* amorphous Al$_{2}$O$_{3}$ surface bearing 7.2 OH groups per nm², bis(acetylacetonato)dioxomolybdenum adsorbed on a full inhibitor layer of (dimethylamino)trimethylsilane (bound by SiMe3(NMe2) + H* → SiC3H9* + C2H7N; 2.7 per nm²), less one molecule per cell,, 1.11 nm² cell: ωB97M-V//r2SCAN+rVV10 (remark: not checked against measurements; crowded by its periodic images; one patch of a glass that a learned potential made; the slab has a lower form) adsorption energy of the intact molecule, negative when bound -1.62 eV
* dehydrated amorphous SiO$_{2}$ with 1.4 free OH groups per nm² and strained, exposed Si atoms, reaction Mo(PhEt)2 → Mo(PhEt)* + PhEt (with further changes of bonds; Mo(PhEt)2 = bis(ethylbenzene)molybdenum), 1.45 nm² cell: rev-vdW-DF2//r2SCAN+rVV10 (remark: r2SCAN+rVV10 missed its lab check on barriers; a lower path may exist; a spin crossing wasn't calculated; one patch of a glass that a learned potential made; other bonds change too; the path was followed in a higher electronic state; the saddle may be that of another motion; the slab has a lower form) activation barrier from the adsorbed state 1.20 eV, TS energy relative to separated reactants 0.24 eV
* disordered RuO2 layer on Ru(0001), with 3.8 OH per nm² (a model of ruthenium's native oxide), MoO2Br2 adsorbed, 1.57 nm² cell, gas at 10 Pa: transition-state theory on optB88-vdW//r2SCAN+rVV10 (remark: not checked against measurements; includes a change of the surface's moments; its electronic state is in doubt; one patch of a glass that a learned potential made; the adsorbed molecule has a nearly broken bond) log10 θ$_{eq}$ of the intact molecule at 250 °C, neglecting reactions 0.0
* bare ruthenium(0001), reaction Hf(MeCp)2Me2 → C14H19Hf* + H* (by C-H scission; Hf(MeCp)2Me2 = dimethylbis(methylcyclopentadienyl)hafnium), 1.57 nm² cell, gas at 10 Pa: transition-state theory on r2SCAN+rVV10 (remark: this method missed its lab check on sticking probabilities; a higher saddle may lie on the way; a lower path may exist; assumes that the H is carried off; the adsorbed molecule has a nearly broken bond; with estimated vibrations) log10(r$_{net}$ / s⁻¹) per site at 150 °C, competing reactions neglected 4.1, log10(r$_{net}$ / s⁻¹) per site at 250 °C, competing reactions neglected 4.1, log10(r$_{net}$ / s⁻¹) per site at 350 °C, competing reactions neglected 4.0, log10(r$_{net}$ / s⁻¹) per site at 450 °C, competing reactions neglected 4.0